Task: estimate the DD-r²SCAN result for Bi on Zr's site in monoclinic ZrO2 [P21/c] (net spin 0 μB at charge +1 and 1 μB at charge 0) (remark: one charge is never the lowest (negative U); such barriers missed their lab check, and real ones can be far lower).
Answer: nonradiative electron capture barrier in the Marcus approximation, charge state +1 before capture 1.26 eV

Q: What does rev-vdW-DF2 give for IrH(CO)4* dissociation into IrH(CO)3* and CO* on Ir(111) with 5.8 preadsorbed NH per nm² (1.03 nm² cell) (remark: the layer rearranges into a higher form than its reference, and a lower one may exist; an earlier saddle may be higher)?
A: The r(Ir···C) of the scissile bond in the transition structure is 3.03 Å, the abs(ν_imag) at the TS, rigid slab is 141 cm^-1, the transition-state net Bader charge of the adsorbate is -0.48 e and the zero-point vibrational energy correction to the forward reaction barrier is -0.02 eV.

Task: estimate the PBEsol result for perovskite CaTiO3 with 2 In for Ti and 1 O vacancy in 8 formula units (lowest arrangement found, stress-free, space group P1, pseudocubic axes a ≤ b ≤ c) (remark: not checked against measurements; the cell is polar, so this may be a frozen ferroelectric's response; includes local shifts around the defects).
Answer: ionic polarization calculated from formal charges 8.4 μC/cm2

Q: What does r²SCAN+rVV10//rev-vdW-DF2 give for AlCp adsorbed on Al/Cu-terminated η2-CuAl(001) (axes b < c < a) (remark: the same calculation in rev-vdW-DF2 missed its lab check)?
A: The formation energy (against AlCp(g)) is -1.39 eV and the E_form (ref. Al(s), CH4(g), H2(g)) is 6.35 eV.

Task: estimate the r²SCAN + transition-state theory with a kT/h prefactor result for a Si dangling bond with three Si back-bonds in the near-interface region of Si(001) covered by HfO2 (0.7 Å into the Si from interface 2, the lower (001) face of Si against HfO2, total charge 0, reaction: Si• + HF → Si-F + H) (remark: one path at one site in one model; the released atom ends up bonded, not free; more than one step, with one saddle converged; a carrier stays in the bands, so the reacting atoms have another charge; not checked against measurements).
Answer: log10(k_rev/s⁻¹) with zero-point energy correction at 125 °C 1.7 and log10(k_rev/s⁻¹) with zero-point energy correction at 400 °C 6.5

Q: What does PBEsol on r²SCAN+rVV10 geometries give for a free-standing (110) film of 6 cation layers cut from rutile (P42/mnm) TiO2 (2×1 cell, bare, doped with 2 La for Ti and 1 O vacancy per 38 Å² cell, dopants in the outermost cation layer) (remark: not checked against measurements)?
A: The solution energy (taking up hexagonal La2O3 and giving off rutile TiO2) is 0.189 eV per La and the doping-induced shift of the dopant-side vacuum level relative to the far-side vacuum level is -0.24 eV.

Task: estimate the r²SCAN+rVV10 result for atomic N on bare a-HfO2 (coverage 0.84 per nm²) (remark: not checked against measurements; one small patch, and a learned potential made the glass; a bond of the surface opens).
Answer: energy of adsorption, negative when adsorption is favorable -2.00 eV and adsorption energy with respect to 1/2 N2(g) 2.79 eV

Q: What does ωB97X-D3(BJ) give for the TS of the protolysis SiHI2OH(g) + H2O(g) → SiI2(OH)2(g) + H2(g) (singlet path)?
A: The H–H bond-forming distance is 1.13 Å and the Mayer bond order of the forming H-H bond is 0.35.

Task: estimate the transition-state theory with Eckart tunneling on ωB97M-V//ωB97X-D3(BJ) result for the gas-phase protolysis WOF3I + HI → WOF2I2 + HF (remark: this method missed its lab check on rates).
Answer: log10 of the reaction efficiency k/k_coll at 100 °C in the high-pressure limit -12.2, log10 of the reaction efficiency k/k_coll at 200 °C in the high-pressure limit -10.6, log10 of the reaction efficiency k/k_coll at 300 °C in the high-pressure limit -9.6 and log10 of the reaction efficiency k/k_coll at 400 °C in the high-pressure limit -8.8

Q: What does HSE06 ΔSCF on r²SCAN+rVV10 geometries give for a Ta atom (bonded to 5 O, and to O of the surface) of intact adsorbed Ta(OMe)5 on α-cristobalite SiO2(101) surface with 4.9 single silanol groups per nm² (coverage 0.61 per nm²) (remark: its lab check passed, but had no case like this; its calibration, in a metal, may not carry over; less sure for a transition metal in a compound)?
A: The BE(Ta 4f7/2) relative to E_vac of the surface prior to adsorption (single-line experimental calibration) is 31.45 eV.

Task: estimate the LAK on r²SCAN geometries result for the nearest metal to an H on metal at an O vacancy holding one H (charge +1) in amorphous indium gallium oxide with an atomic In:Ga ratio of 1:1 (remark: such values missed their lab check; a learned potential made the glass; some sites include a lasting rearrangement of the glass).
Answer: ⁷¹Ga nuclear quadrupole coupling constant C_Q (mean absolute value, 17 sites with Ga in that position) 16.3 MHz, ⁷¹Ga nuclear quadrupole coupling constant C_Q (smallest absolute value, 17 sites with Ga in that position) 7.0 MHz, maximum absolute ⁷¹Ga quadrupolar coupling constant C_Q among 17 sites where that atom is Ga 27.6 MHz, 1σ spread in the absolute ⁷¹Ga quadrupole coupling constant C_Q across 17 sites where the atom is Ga 5.5 MHz, mean absolute ⁷¹Ga quadrupolar coupling constant C_Q for the 10 GaO_3H_1 sites 16.5 MHz and mean absolute ⁷¹Ga quadrupolar coupling constant C_Q for the 7 GaO_4H_1 sites 16.0 MHz

Q: What does r²SCAN give for a Ga atom (bonded to 5 O at 1.82 to 2.12 Å) in amorphous indium gallium oxide with an atomic In:Ga ratio of 3:1 (defect-free, quenched sample 7) (remark: such values missed their lab check; a learned potential made the glass)?
A: The ⁷¹Ga NMR quadrupolar coupling parameter C_Q is 21.0 MHz and the EFG asymmetry parameter η is 0.68.